Simulation summary

| Formula | Case | Functional | Remark | Result |
|---|---|---|---|---|
| amorphous Ga-Zn mixed oxide with a molar Ga-to-Zn ratio of 1:2 | O atom (bonded to 1 Ga and 2 Zn; 3.74 Å from the defect) at interstitial H (charge +1; as a hydroxyl; nearest metals Zn at 2.4 Å, Zn at 2.4 Å, Zn at 2.4 Å, Ga at 2.6 Å and Zn at 2.8 Å) | DFT (r2SCAN) | such values missed their lab check; a learned potential made the glass; includes a lasting rearrangement of the glass | ¹⁷O NMR quadrupolar coupling parameter C_Q 5.12 MHz; quadrupolar asymmetry 0.34 |
| amorphous In-Ga mixed oxide with a molar In-to-Ga ratio of 3:1 | O atom (bonded to 4 In; 3.24 Å from the defect) at interstitial H (charge -1; as H on metal; nearest metals In at 1.8 Å, In at 1.9 Å, In at 3.0 Å, In at 3.1 Å and In at 3.1 Å) | DFT (r2SCAN) | such values missed their lab check; a learned potential made the glass; usually not the lowest form at this charge | ¹⁷O NMR quadrupolar coupling parameter C_Q -1.57 MHz; quadrupolar asymmetry 0.87 |
| amorphous Ga-Zn oxide (Ga:Zn = 2:1) | O atom (bonded to 2 Ga and 1 Zn; 3.11 Å from the defect) at an O vacancy (charge 0; the missing O was bonded to 2 Ga and 1 Zn; nearest metals Ga at 1.4 Å, Zn at 1.7 Å, Ga at 1.8 Å, Zn at 3.3 Å and Ga at 3.5 Å) | HSE06 on r²SCAN geometries | such values missed their lab check; a learned potential made the glass | ¹⁷O NMR quadrupolar coupling parameter C_Q 5.16 MHz |
| a-InGaZnO (In:Ga:Zn = 1:4:1) | O atom (bonded to 1 In, 1 Ga and 1 Zn; 3.72 Å from the defect) at an O vacancy holding one H (charge -1; as H on metal; the missing O was bonded to 2 Ga and 1 Zn; nearest metals Ga at 1.5 Å, Ga at 1.5 Å, Zn at 2.1 Å, Zn at 3.5 Å and Zn at 3.6 Å) | DFT (r2SCAN) | such values missed their lab check; a learned potential made the glass; metals trap two of the electrons, and in HSE06 such forms are almost never as stable as charge +1 | ¹⁷O NMR quadrupolar coupling parameter C_Q 5.82 MHz; quadrupolar asymmetry 0.47 |
| a-InGaZnO4 (cooling rate 3 K/ps) | O atom (bonded to 2 In and 3 Zn; to 2 In and 2 Zn without the defect; 2.54 Å from the defect) at an O vacancy holding one H (charge -1; as H on metal; the missing O was bonded to 1 In, 1 Ga and 2 Zn; nearest metals Zn at 1.3 Å, Ga at 1.9 Å, Zn at 1.9 Å, In at 2.6 Å and Ga at 3.2 Å) | DFT (r2SCAN) | such values missed their lab check; a learned potential made the glass; it may ionize in a larger cell; metals trap two of the electrons, and in HSE06 such forms are almost never as stable as charge +1 | ¹⁷O NMR quadrupolar coupling parameter C_Q 0.67 MHz; quadrupolar asymmetry 0.61 |
| amorphous In2O3 | O atom (bonded to 4 In; 3.83 Å from the defect) at interstitial H (charge +1; as a hydroxyl; nearest metals In at 2.5 Å, In at 2.6 Å, In at 2.6 Å, In at 3.0 Å and In at 3.4 Å) | LAK on r²SCAN geometries | such values missed their lab check; a learned potential made the glass; the sign means little, as η is near 1 | ¹⁷O NMR quadrupolar coupling parameter C_Q 2.32 MHz |
| amorphous Ga-Zn mixed oxide with a molar Ga-to-Zn ratio of 5:1 | O atom (bonded to 2 Ga and 1 Zn; 2.87 Å from the defect) at an O vacancy (charge +2; the missing O was bonded to 3 Ga; nearest metals Ga at 2.0 Å, Ga at 2.2 Å, Ga at 2.2 Å, Ga at 3.1 Å and Ga at 3.6 Å) | DFT (r2SCAN) | such values missed their lab check; a learned potential made the glass | ¹⁷O NMR quadrupolar coupling parameter C_Q 5.13 MHz; quadrupolar asymmetry 0.70 |
| amorphous In-Ga mixed oxide with a molar In-to-Ga ratio of 2:1 | O atom (bonded to 2 In and 1 Ga; to 2 In and 2 Ga without the defect; 2.80 Å from the defect) at an O vacancy (charge +2; the missing O was bonded to 3 Ga; nearest metals Ga at 2.2 Å, Ga at 2.5 Å, Ga at 2.6 Å, Ga at 2.8 Å and Ga at 3.1 Å) | HSE06 on r²SCAN geometries | such values missed their lab check; a learned potential made the glass; the structure isn't a minimum in HSE06 | ¹⁷O NMR quadrupolar coupling parameter C_Q 4.09 MHz |
| a-InGaZnO (In:Ga:Zn = 2:1:1) | O atom (bonded to 2 In and 1 Ga; to 3 In and 1 Ga without the defect; 3.08 Å from the defect) at an O vacancy holding one H (charge +1; as H on metal; the missing O was bonded to 1 In, 2 Ga and 1 Zn; nearest metals Ga at 1.8 Å, Zn at 1.8 Å, In at 2.2 Å, Ga at 2.9 Å and In at 3.7 Å) | HSE06 on r²SCAN geometries | such values missed their lab check; a learned potential made the glass | ¹⁷O NMR quadrupolar coupling parameter C_Q 5.86 MHz |
| amorphous In-Ga-Zn oxide (In:Ga:Zn = 3:2:1) | O atom (bonded to 2 In, 1 Ga and 1 Zn; 3.07 Å from the defect) at an O vacancy (charge 0; the missing O was bonded to 1 In, 1 Ga and 1 Zn; nearest metals Zn at 2.1 Å, In at 2.3 Å, Ga at 2.5 Å, Ga at 2.6 Å and Zn at 3.2 Å) | LAK on r²SCAN geometries | such values missed their lab check; a learned potential made the glass | ¹⁷O NMR quadrupolar coupling parameter C_Q -2.82 MHz |
| a-InGaZnO (In:Ga:Zn = 2:3:1) | O atom (bonded to 3 Ga; 2.61 Å from the defect) at an O vacancy with one H 2.0 Å away (charge -1; as H on metal; the missing O was bonded to 1 In and 2 Ga; the metals nearest to the vacant site are In at 1.5 Å, Ga at 2.0 Å, Ga at 2.6 Å, Zn at 3.3 Å and Ga at 3.4 Å) | LAK on r²SCAN geometries | such values missed their lab check; a learned potential made the glass; it may ionize in a larger cell; metals trap two of the electrons, and in HSE06 such forms are almost never as stable as charge +1 | ¹⁷O NMR quadrupolar coupling parameter C_Q 4.42 MHz |
| amorphous In-Ga oxide (In:Ga = 1:2) | O atom (bonded to 2 In and 1 Ga; 3.66 Å from the defect) at an O vacancy holding two H (charge +2; as one H on metal and a hydroxyl; the missing O was bonded to 2 In and 1 Ga; nearest metals Ga at 1.9 Å, In at 2.3 Å, In at 2.4 Å, In at 3.4 Å and Ga at 3.5 Å) | LAK on r²SCAN geometries | such values missed their lab check; a learned potential made the glass; includes a lasting rearrangement of the glass | ¹⁷O NMR quadrupolar coupling parameter C_Q 5.25 MHz |
| Ga2O3 with an amorphous structure | O atom (bonded to 3 Ga at 1.86 to 1.94 Å), quenched, defect-free, sample ID 7 | HSE06 on r²SCAN geometries | such values missed their lab check; a learned potential made the glass | ¹⁷O NMR quadrupolar coupling parameter C_Q 5.31 MHz |
| a-InGaZnO (In:Ga:Zn = 5:1:3) | O atom (bonded to 2 In and 1 Ga; to 3 In and 1 Ga without the defect; 2.78 Å from the defect) at an O vacancy with one H 2.5 Å away (charge -1; as H on metal; the missing O was bonded to 3 In and 1 Zn; the metals nearest to the vacant site are In at 1.6 Å, In at 1.8 Å, Zn at 2.7 Å, In at 2.7 Å and In at 3.3 Å) | LAK on r²SCAN geometries | such values missed their lab check; a learned potential made the glass; metals trap two of the electrons, and in HSE06 such forms are almost never as stable as charge +1 | ¹⁷O NMR quadrupolar coupling parameter C_Q 4.61 MHz |
| amorphous Ga-Zn mixed oxide with a molar Ga-to-Zn ratio of 1:5 | O atom (bonded to 1 Ga and 2 Zn; 3.02 Å from the defect) at an O vacancy holding two H (charge +2; as one H on metal and a hydroxyl; the missing O was bonded to 1 Ga and 3 Zn; nearest metals Ga at 1.8 Å, Zn at 1.9 Å, Zn at 2.5 Å, Ga at 3.2 Å and Zn at 3.2 Å) | HSE06 on r²SCAN geometries | such values missed their lab check; a learned potential made the glass | ¹⁷O NMR quadrupolar coupling parameter C_Q 5.68 MHz |
| amorphous In-Ga-Zn oxide (In:Ga:Zn = 3:1:2) | O atom (bonded to 2 In, 1 Ga and 1 Zn; 3.23 Å from the defect) at an O vacancy holding one H (charge -1; as H on metal; the missing O was bonded to 3 In; nearest metals In at 1.9 Å, In at 2.2 Å, In at 2.2 Å, Zn at 3.5 Å and Zn at 3.5 Å) | LAK on r²SCAN geometries | such values missed their lab check; a learned potential made the glass; it may ionize in a larger cell; metals trap two of the electrons, and in HSE06 such forms are almost never as stable as charge +1; includes a lasting rearrangement of the glass | ¹⁷O NMR quadrupolar coupling parameter C_Q -2.10 MHz |